Computed values

| Formula | Space group | System | Method | Remark | Result | experiment |
|---|---|---|---|---|---|---|
| monoclinic ZrGeSi₂O₈ | C2/m, No. 12 | - | HSE06@PBE | - | theoretical energy band gap 5.15 eV | - |
| monoclinic CsLuC₂O₆ | C2/c, No. 15 | -1% uniaxial strain along [100] | HSE06@PBE | - | theoretical minimum direct energy gap 6.740 eV | - |
| Ge2SiN4 | Pm | +3.6% shear strain between [001] and [010] | PBEsol | - | average distance from each atom to its closest neighbor 1.785 Å; minimum first-shell coordination distance d_min of N 1.737 Å; longest N–X distance (X = first-shell neighbor) 1.874 Å | - |
| trigonal Sr₅V₃Fe₂O₁₅ | P3̄m1, No. 164 | - | PBE+U | - | a 5.564 Å; unit-cell parameter c 11.57 Å | - |
| CoCu3Al8 | C2 | - | MACE-MPA-0 (machine-learned potential) | - | atomic volume 14.6 A^3/atom | - |
| tetragonal CsRbSCl₆ | P4₂/mmc, No. 131 | - | WC | doubtful | reciprocal of the direction-averaged inverse hole effective mass 2.039 m_e | - |
| hexagonal TaInS₂ | P6₃/mmc, No. 194 | - | r2SCAN | - | formation energy from the elements -1.01 eV per atom | - |
| Li2BiAsF12 | P-1 | -1% uniaxial strain along [001] | PBE | - | a 5.274 Å; lattice constant b 5.504 Å; unit-cell parameter c 9.066 Å; ρ 3.966 g/cc; average distance from each atom to its closest neighbor 1.915 Å; minimum first-shell coordination distance d_min of Li 2.011 Å | - |
| trigonal NbMo₃C₂N₂ | P3m1, No. 156 | +0.8% uniaxial strain along [11-20] | MACE-MPA-0 (machine-learned potential) | - | E_strained − E_unstrained 0.860 meV/atom; uniaxial stress (tension positive) 3.281 GPa | - |
| trigonal Sn₂CSi | P3m1, No. 156 | +1.2% uniaxial strain along [0001] | PBE | - | average DOS within approximately ±0.2 eV of the Fermi level 0.178 states/eV per atom; mean carrier speed at the Fermi energy 3.695 10⁵ m/s; E_strained − E_unstrained 1.401 meV/atom; uniaxial stress (tension positive) 1.788 GPa | - |
| tetragonal CaZnO₂ | P4̄m2, No. 115 | +1.5% biaxial strain in the (001) plane, other dimensions held | MACE-MPA-0+D3(BJ) (machine-learned potential) | - | lowest zone-center optical phonon frequency (negative if imaginary) 164.5 cm-1 | - |
| orthorhombic TlCl | Cmcm, No. 63 | -0.5% biaxial strain in the (100) plane | HSE06@PBE | - | theoretical minimum direct energy gap 2.870 eV | unstrained TlCl (Pm-3m): smallest direct gap = 3.42 eV |